| Formula | Space group | System | Method | Remark | Result |
|---|---|---|---|---|---|
| CaPdCu | Imma | - | HSE12s | - | calculated energy gap 0.0 eV |
| ordered Cd0.5Zn0.5S | P63mc | - | WC | - | calculated E_g (direct) 1.258 eV |
| RuPtO4 | Cmmm | at 6 GPa | DFT-r2SCAN | - | maximum distance from Ru to its first-shell neighbors 1.968 Å; relative volume variation -2.120 % |
| Cu4SiGeTe6 | Cm | - | SCAN | - | N(E) within ~0.4 eV of E_F 0.203 states/eV per atom |
| Hf3Se2 | I4/mmm | - | r2SCAN-L | doubtful: it includes the strain energy of another functional's geometry | ΔE_f -1.0 eV atom⁻¹ |
| ordered LaAu2Zn0.5Cd1.5 | C222 | - | MACE-MPA-0 (machine-learned potential) | - | maximum zone-centre vibrational frequency of the computational cell 152.0 1/cm; energy relative to the composition-weighted average of LaAu2Zn2 and LaAu2Cd2 in their I4/mmm forms 8.197 meV atom⁻¹ |
| Y2Rh2Sb | Immm | - | DFT-HSE06 | - | calculated energy gap 0.0 eV |
| AcAgOSe | P4/nmm | - | DFT (LDA) | without LO-TO splitting | ω_max(Γ) 426 1/cm |
| Ca2HfN4V | P2/m | at the lattice parameters of Ca2HfTaN4 | DFT-HSE06 | doubtful: the cells may be in different spin or electronic states, so their differences needn't come from the stated change | calculated energy gap 0.7 eV |
| AsLiSe2 | R3m | - | DFT-PBEsol | - | ΔE_f -0.5 eV atom⁻¹ |
| Ir2MgSn2 | P-3m1 | -1.5% biaxial strain parallel to (11-20) | DFT-r2SCAN | - | cell length a 4.436 Å; unit cell dimension c 5.352 Å; density ρ 11.59 g/cm3; mean distance to the closest neighbouring atom 2.654 Å; shortest Sn–X distance (X in the first shell) 2.640 Å; maximum distance from Sn to its first-shell neighbors 2.733 Å |
| HfN3TaTi | I4mm | - | DFT-PBEsol | - | basal-plane ρλ 5.183 10⁻¹⁶ Ω m²; ρ_0λ along c 13.82 10⁻¹⁶ Ω m²; Hill-averaged Poisson ratio 0.270; polycrystalline longitudinal sound velocity 6.504 km s⁻¹; transverse sound velocity v_t of the polycrystalline aggregate 3.651 km s⁻¹; Θ_D (elastic) 552.5 K |
| C49 TiSi2 | Cmcm | - | SevenNet-0 (machine-learned potential) | - | min. optical phonon freq. at Γ (imag. as negative) 102.1 1/cm |
| MoNiSi | Imma | - | optB86b-vdW | doubtful: it includes the strain energy of another functional's geometry | ΔE_f -0.5 eV atom⁻¹ |
| HfRu2Sb | P4/mmm | - | DFT-PBEsol | - | N(E) within ~0.2 eV of E_F 0.382 states/eV per atom; ⟨v_F⟩ 4.307 10⁵ m/s; Hill-averaged shear modulus G_H 86.53 GPa; Young's modulus (Voigt–Reuss–Hill average) 228.6 GPa; C11 303.8 GPa; C12 161.4 GPa |
| CaMo2O5 | P21/m | -1.5% biaxial strain parallel to (100) | PET-MAD-S 1.6 (machine-learned potential) | - | atomic volume 13 Å^3/atom |